| crystal | case | functional | remark | result |
|---|---|---|---|---|
| Sc + Mn system (two neutral atoms in free space) | classical trajectories on the repulsive branch of the lowest potential curve found, Sc impinging on stationary Mn, laboratory impact energy | scalar-relativistic r2SCAN | not checked against measurements | stopping cross section due to elastic nuclear collisions at 182 eV 259 eV Å²; stopping cross section due to elastic nuclear collisions at 545 eV 482 eV Å²; stopping cross section due to elastic nuclear collisions at 1818 eV 881 eV Å²; stopping cross section due to elastic nuclear collisions at 5455 eV 1290 eV Å² |
| step with initial state cyclo[C(C)CCHCHCHCH]* and final state CCHCHCHCHCC* on Mo (110) | - | r2SCAN+rVV10//rev-vdW-DF2 | not checked against measurements | ΔE_rxn (species adsorbed separately) -0.86 eV |
| cadmium telluride | vanadium substitutional on cadmium | DD-RSH-CAM | this method missed its lab check on levels | ZPL energy for electron capture by the +1 charge state 1.51 eV; Franck-Condon shift d_FC for capture of an electron by a center of charge +1 0.32 eV; average vibrational quantum for electron capture by a centre of charge +1 16 meV; lower bound to the Huang-Rhys S factor for electron capture at a centre in charge state +1 19.8; classical energy barrier to non-radiative electron capture by the defect in charge state +1 1.10 eV; photoluminescence peak energy for radiative recombination of a conduction-band electron with the defect in charge state +1 1.19 eV |
| In-Ga-Zn oxide (amorphous, 1:1:2 metal atomic ratio) | Zn atom (bonded to 4 O at 1.93 to 2.05 Å) (the higher in coupling of 2 such), no defects, quench #5 | r2SCAN with semicore states | such values missed their lab check; a learned potential made the glass | nuclear quadrupole coupling constant C_Q of ⁶⁷Zn 28.4 MHz |
| pristine TiN(100) | reaction [C5H7O2]* + Ru(tmm)(CO)3 → [C5H7O2]Ru(tmm)(CO)2* + CO (Ru(tmm)(CO)3 = tricarbonyl(trimethylenemethane)ruthenium) at a full inhibitor layer of acetylacetone (enol) (bound by Hacac → C5H7O2* + ½ H2; 3.4 per nm²), less one molecule per cell,, 1.78 nm² supercell, gas pressure 10 Pa | transition-state theory on rev-vdW-DF2//r2SCAN+rVV10 | not checked against measurements; a structure isn't fully relaxed; from a constrained structure, not a true saddle; with estimated vibrations | log10 of the reactive uptake coefficient at 250 °C -29.5 |
| bare Ru(0001) | C atom (in C6H7; bonded to H and 2 C, and to Ru of the surface; one of 4 alike) of reacted Pt(MeCp)Me3 (split into C2H6Pt (on Ru), C6H7 (on Ru) and CH3 (on Ru)), coverage 0.99 per nm² | PBEsol ΔSCF on r2SCAN+rVV10 geometries | its lab check passed, but had no case like this; other products may be lower | C 1s binding energy (referenced to the Fermi level, calibrated to one measured line) 284.13 eV |
| pristine AlN(101̄0) | surface N atom (bonded to 3 Al, and to Al of the adsorbate; level with the adsorbate-free surface's top heavy atom) beside intact adsorbed AlMe3, areal coverage of 1.08 per square nanometer | r2SCAN ΔSCF on r2SCAN+rVV10 geometries | its lab check passed, but had no case like this; at best metastable, as a reacted form is lower | N 1s BE (vs. E_vac of the adsorbate-free surface, one-point calibration to experiment) 400.99 eV; N 1s core-level shift with respect to the substrate line -0.12 eV; N 1s initial-state shift vs. the substrate line -0.30 eV; final-state relaxation term in BE(N 1s) − BE(substrate N 1s) 0.18 eV |
| amorphous In-Ga-Zn oxide (In:Ga:Zn = 2:2:1) | Ga atom (bonded to 4 O; 2.82 Å from the defect) at interstitial H (charge -1; as a hydroxyl; nearest metals Zn at 2.5 Å, Ga at 2.5 Å, In at 2.7 Å, Ga at 2.8 Å and Ga at 2.8 Å) | LAK on r2SCAN geometries | such values missed their lab check; a learned potential made the glass; metals trap two of the electrons, and in HSE06 such forms are almost never as stable as charge +1 | ⁷¹Ga quadrupole coupling constant (C_Q) 20.5 MHz |
| wet-etch step in which aqueous OH⁻ breaks the Sn-O bond of the SnO₂ cluster model Sn(OH)₃-OSn(OH)₃ | 1 M etchant, +2 explicit H2O, hydrolytic cleavage | ωB97M-V/C-PCM//B3LYP-D4 | this method missed its lab check; the change with temperature is unreliable; the metal has fewer neighbors than in many solids, so may react far more easily than its film; the metal may hold too few waters; ωB97M-V's barriers on metals are below measured ones; forms with a further bridge, which can be much lower, were left out | log10 of the reaction rate per bond in 1/s from the Eyring equation at 80 °C with 1 M etchant 5.3 |
| O vacancy near the amorphous HfO₂/amorphous In₂O₃ interface | 1.0 Å into the amorphous HfO2 from interface 1, total charge 0, reaction: the O vacancy + H2 → 2 H on its cations | r2SCAN+rVV10 | one path at one site in one model; an end point may not be fully relaxed; may include a change elsewhere in the stack; the path dips below its end; not checked against measurements | final-state energy, E_FS, with the bare neutral site and H₂ in the gas phase as the energy zero -0.18 eV |
| [Bi(OH)(H₂O)₅]2+ in water | pentagonal pyramidal, singlet | B3LYP-D4/C-PCM with no outer waters | - | O-H bond distance (most positive H) 0.972 Å; zero-point vibrational energy (ZPVE) 350.7 kJ/mol; bismuth coordination number (CN) 6 |
| GaN(101̄0) passivated with NH₂ on Ga and H on N, one on each top-layer atom | reaction N-H* + GaMe3 → N-GaMe2* + CH4 (first ligand exchange), surface supercell of 0.99 nm² | r2SCAN+rVV10 | - | bond distance of the new Ga-N bond in the product state 1.91 Å |